- ZnI₂* on Mo(110): rev-vdW-DF2 (remark: a bond is so stretched that an adsorbate may be little more than its pieces; some starts fell apart, so it may be short-lived) minimum adsorbate–surface Zn–Mo distance 2.56 Å, minimum adsorbate–surface I–Mo distance 2.77 Å